First-principles data

(110)-oriented 180° domain boundary in polar orthorhombic ZrO2, space group Pca2_1, a twin that exchanges a and b, by the operation (b,-a,-c) by PBEsol (remark: not checked against measurements; the cell's two walls differ) -> DW energy 476.9 mJ/m², rigid-wall hopping barrier for one step, O staying in its cation tetrahedron 42.7 mJ/m²
the 180° domain wall on (010) in polar orthorhombic (Pca21) Hf0.982Si0.018O2, with the tetragonal pattern reversed and the polar layers in register, which is locally Pbca, one random arrangement of 168 sites by PBEsol on r2SCAN+rVV10 geometries (remark: not checked against measurements) -> DW energy -27 mJ/m², mean barrier for the wall to move one step, held flat (with oxygen staying in its cation tetrahedron) 489 mJ/m²
the 180° domain wall on (21-30) in wurtzite GaP, an IDB* with a kink every 2½ cells, whose step moves those kinks, at +3% biaxial strain across the polar axis by r2SCAN (remark: not checked against measurements) -> DW energy 226.4 mJ/m², activation energy per unit area for moving the entire domain wall one step 172.5 mJ/m², change in polarization across the domain wall 178.7 μC/cm²
(110)-oriented 180° domain boundary in polar orthorhombic HfO2, space group Pca2_1, with the tetragonal pattern reversed and the polar layers in register by r2SCAN+rVV10 (remark: not checked against measurements) -> DW energy 171.3 mJ/m², polarization difference across the wall, with oxygen crossing the cation plane 136.1 μC/cm², dilation across the domain wall -7 pm
(010)-oriented 180° domain boundary in polar orthorhombic Hf0.5Zr0.5O2, space group Pca2_1, with the tetragonal pattern reversed and the polar layers shifted by half a cell, cations ordered in planes that alternate along c by r2SCAN (remark: not checked against measurements; the cell's two walls differ) -> DW energy 322.7 mJ/m², rigid-wall hopping barrier for one step, O staying in its cation tetrahedron 289.5 mJ/m²
180° wall between polar domains on the (21-30) plane of wurtzite Al0.954Sc0.046N, an IDB* with a kink every 2½ cells, whose step moves those kinks, one random arrangement of 216 sites by r2SCAN+rVV10 (remark: not checked against measurements) -> DW energy 264 mJ/m²
180° wall between polar domains on the (10-10) plane of wurtzite Al0.500Mg0.250Ti0.250N, the zigzag inversion boundary IDB*, one random arrangement of 216 sites by r2SCAN+rVV10 (remark: not checked against measurements) -> DW energy 170 mJ/m², average domain wall migration barrier per unit area for a one-step advance of a flat wall 279 mJ/m²
180° wall between polar domains on the (31-40) plane of wurtzite CdS, an IDB* with a kink every 3½ cells, whose step moves those kinks by LDA on r2SCAN+rVV10 geometries (remark: not checked against measurements) -> DW energy 137.7 mJ/m², activation energy per unit area for moving the entire domain wall one step 53.6 mJ/m²
(110) 180° DW in the tetragonal phase of PbTiO3, held at its room-temperature lattice by PBEsol (remark: not checked against measurements) -> DW energy 156.4 mJ/m², activation energy per unit area for moving the entire domain wall one step 70.4 mJ/m², change in polarization across the domain wall 183.8 μC/cm²
180° wall between polar domains on the (11-20) plane of wurtzite AlN, the armchair inversion boundary, at +2% biaxial strain across the polar axis by r2SCAN+rVV10 (remark: not checked against measurements) -> DW energy 268.8 mJ/m², activation energy per unit area for moving the entire domain wall one step 247.6 mJ/m², critical electric field for barrier-free rigid-wall translation at 0 K 23 MV/cm, change in polarization across the domain wall 251.0 μC/cm²
the 180° domain wall on (21-30) in wurtzite Al0.667Sc0.333N, an IDB* with a kink every 2½ cells, whose step moves those kinks, one random arrangement of 216 sites by LDA on r2SCAN+rVV10 geometries (remark: not checked against measurements) -> DW energy 203 mJ/m²
180° wall between polar domains on the (21-30) plane of wurtzite ZnO, an IDB* with a kink every 2½ cells, whose step moves those kinks, at -1% biaxial strain across the polar axis by r2SCAN (remark: not checked against measurements) -> DW energy 201.9 mJ/m², activation energy per unit area for moving the entire domain wall one step 100.2 mJ/m², change in polarization across the domain wall 178.0 μC/cm²
(100) 180° DW in the tetragonal phase of Pb0.833Ca0.167TiO3, one random arrangement of 180 sites by HSE06 on r2SCAN+rVV10 geometries (remark: not checked against measurements) -> DW energy 258 mJ/m²
180° wall between polar domains on the (10-10) plane of wurtzite Al0.500Mg0.250Zr0.250N, the zigzag inversion boundary IDB*, one random arrangement of 216 sites by PBEsol on r2SCAN+rVV10 geometries (remark: not checked against measurements) -> DW energy 134 mJ/m², average domain wall migration barrier per unit area for a one-step advance of a flat wall 201 mJ/m²
the 180° domain wall on (21-30) in wurtzite BeO, an IDB* with a kink every 2½ cells, whose step moves those kinks, at -4% biaxial strain across the polar axis by LDA on r2SCAN+rVV10 geometries (remark: not checked against measurements) -> DW energy 339.9 mJ/m², activation energy per unit area for moving the entire domain wall one step 272.1 mJ/m²
180° wall between polar domains on the (31-40) plane of wurtzite BN, an IDB* with a kink every 3½ cells, whose step moves those kinks, at -2% biaxial strain across the polar axis by LDA on r2SCAN+rVV10 geometries (remark: not checked against measurements) -> DW energy 1054.7 mJ/m², activation energy per unit area for moving the entire domain wall one step 506.3 mJ/m²